First-principles data

crystal	system	method	remark	result
abstraction reaction InF3 + SiCl3 → InF2 + SiCl3F in the gas phase	-	r²SCAN-D4//ωB97X-D3(BJ)	-	ΔH of reaction at 298 K -214.5 kJ mol⁻¹
the gas-phase reaction BH2N(C(CH3)(NCH(CH3)2))(CH(CH3)2) → BH2N(C(CH3)(NCH(CH3)2))(CHCH3) + CH3	-	r²SCAN-D4//PBE0-D3(BJ)	not checked against measurements	molar reaction enthalpy at 298 K 281.1 kJ mol⁻¹
gas-phase reaction Ir(EtCp)(C2H4)2 + NH3 → Ir(NH2)(C2H4)2 + EtCpH	-	ωB97M(2)//PBE0-D3(BJ)	not checked against measurements	enthalpy change of the reaction at 298 K 252.6 kJ mol⁻¹
the gas-phase reaction SiH3(NEtMe) → SiH3(NHMe) + C2H4	-	CCSD(T)//PBE0-D3(BJ)	not checked against measurements	enthalpy change of the reaction at 298 K 73.7 kJ mol⁻¹
gas-phase oxidative addition of NH3 to Ru(CO)4 to form RuH(NH2)(CO)4	-	PW6B95-D3(BJ)//ωB97X-D3(BJ)	the same calculation in ωB97M-V missed its lab check on transition metals' reaction enthalpies	ΔH of reaction at 298 K 3.1 kJ mol⁻¹
gas-phase reaction TaCl5 + H2S → TaCl4(SH) + HCl	-	ωB97M-V//PBE0-D3(BJ)	not checked against measurements	enthalpy change of the reaction at 298 K 25.9 kJ mol⁻¹; Gibbs energy change on reaction at 298 K and 1 bar 25 kJ mol⁻¹; Gibbs energy change on reaction at 500 K and 1 bar 24 kJ mol⁻¹; Gibbs energy change on reaction at 700 K and 1 bar 23 kJ mol⁻¹
gas-phase reaction Be(NMe2)2 → BeH(NMe2) + MeN=CH2	-	CCSD(T)//PBE0-D3(BJ)	not checked against measurements	enthalpy change of the reaction at 298 K 183.9 kJ mol⁻¹
gas-phase reaction SiCl(CH3)3 → Si(CH2)(CH3)2 + HCl	-	CCSD(T)//PBE0-D3(BJ)	not checked against measurements	molar reaction enthalpy at 298 K 320.2 kJ mol⁻¹
the gas-phase reaction Al(N(CH3)2)2(CH3) → AlH(N(CH3)2)(CH3) + CH3NCH2	-	ωB97M(2)//PBE0-D3(BJ)	the same calculation in ωB97M-V missed its lab check	molar reaction enthalpy at 298 K 165.9 kJ mol⁻¹
gas-phase reaction Pt(CH3)3Cp → Pt(CH3)2 + cyclo[CH(CH3)CHCHCHCH]	-	rev-vdW-DF2//PBE0-D3(BJ)	not checked against measurements	molar reaction enthalpy at 298 K 128.2 kJ mol⁻¹
gas-phase ligand-exchange reaction Hf(CH3O)4 + Al(CH3)3 → Hf(CH3O)3(CH3) + Al(CH3O)(CH3)2	-	PW6B95-D3(BJ)//ωB97X-D3(BJ)	not checked against measurements	ΔH of reaction at 298 K 25.2 kJ mol⁻¹
the gas-phase oxidative addition Ru(CO)4 + H2O → RuH(OH)(CO)4	-	PW6B95-D3(BJ)//ωB97X-D3(BJ)	the same calculation in ωB97M-V missed its lab check on transition metals' reaction enthalpies	ΔH of reaction at 298 K -13.8 kJ mol⁻¹
the gas-phase silylation NbCl5 + Si2H6 → Nb(SiH3)Cl4 + SiH3Cl	-	PW6B95-D3(BJ)//ωB97X-D3(BJ)	not checked against measurements	ΔH of reaction at 298 K 4.0 kJ mol⁻¹
SiCl(CH3)3 + SiH3N(CH3)2 → SiCl(CH3)2(N(CH3)2) + SiH3CH3 (ligand exchange, gas phase)	-	ωB97M-V//ωB97X-D3(BJ)	not checked against measurements	ΔH of reaction at 298 K -16.0 kJ mol⁻¹; ΔG_rxn (100 °C, 1 bar) -11.6 kJ mol⁻¹; ΔG_rxn (200 °C, 1 bar) -9.9 kJ mol⁻¹; ΔG_rxn (300 °C, 1 bar) -8.2 kJ mol⁻¹; ΔG_rxn (400 °C, 1 bar) -6.4 kJ mol⁻¹
the gas-phase abstraction MoCl4 + SiH3 → MoCl3 + SiH3Cl	-	PBE0-D3(BJ)//ωB97X-D3(BJ)	the same calculation in ωB97M-V missed its lab check on transition metals' reaction enthalpies	ΔH of reaction at 298 K -112.5 kJ mol⁻¹
the gas-phase ligand exchange Cu(Me-amd) + BH3 → CuH + BH2N(C(CH3)(NCH3))(CH3)	Me-amd: N,N'-dimethylacetamidinate	ωB97M-V//ωB97X-D3(BJ)	not checked against measurements	ΔH of reaction at 298 K -98.0 kJ mol⁻¹; ΔG_rxn (100 °C, 1 bar) -97.6 kJ mol⁻¹; ΔG_rxn (200 °C, 1 bar) -97.1 kJ mol⁻¹; ΔG_rxn (300 °C, 1 bar) -96.5 kJ mol⁻¹; ΔG_rxn (400 °C, 1 bar) -95.8 kJ mol⁻¹
gas-phase reaction Al(CH3CH(CH2)CH3)2(EtCp) → Al(CH3CH(CH2)CH3)2 + EtCp	-	RPBE//PBE0-D3(BJ)	not checked against measurements	molar reaction enthalpy at 298 K 249.6 kJ mol⁻¹
gas-phase oxidative addition of HCl to MoI4 to form MoHClI4	-	PBE0-D3(BJ)//ωB97X-D3(BJ)	the same calculation in ωB97M-V missed its lab check on transition metals' reaction enthalpies	ΔH of reaction at 298 K 92.3 kJ mol⁻¹
the gas-phase protolysis InF3 + HI → InF2I + HF	-	ωB97M-V//ωB97X-D3(BJ)	-	ΔH of reaction at 298 K -92.7 kJ mol⁻¹; ΔG_rxn (100 °C, 1 bar) -93.5 kJ mol⁻¹; ΔG_rxn (200 °C, 1 bar) -93.6 kJ mol⁻¹; ΔG_rxn (300 °C, 1 bar) -93.7 kJ mol⁻¹; ΔG_rxn (400 °C, 1 bar) -93.7 kJ mol⁻¹
gas-phase reaction CH3C(CH2)NCCH2 → CH2CCH2 + CH2CNH	-	rev-vdW-DF2//PBE0-D3(BJ)	not checked against measurements	molar reaction enthalpy at 298 K 133.2 kJ mol⁻¹
gas-phase reaction WOCl4 + H2O → WOCl3(OH) + HCl	-	ωB97M-V//PBE0-D3(BJ)	not checked against measurements	enthalpy change of the reaction at 298 K -2.7 kJ mol⁻¹; Gibbs energy change on reaction at 298 K and 1 bar -6 kJ mol⁻¹; Gibbs energy change on reaction at 500 K and 1 bar -7 kJ mol⁻¹; Gibbs energy change on reaction at 700 K and 1 bar -9 kJ mol⁻¹
gas-phase reaction InH2(NMe2) → InH + HNMe2	-	r²SCAN-D4//PBE0-D3(BJ)	not checked against measurements	enthalpy change of the reaction at 298 K 35.8 kJ mol⁻¹
the gas-phase reaction MoOBr → MoO + Br	-	optB88-vdW//PBE0-D3(BJ)	not checked against measurements	molar reaction enthalpy at 298 K 404.6 kJ mol⁻¹
gas-phase reaction Ge(OEt)4 + HF → GeF(OEt)3 + EtOH	-	CCSD(T)//PBE0-D3(BJ)	not checked against measurements	enthalpy change of the reaction at 298 K -13.9 kJ mol⁻¹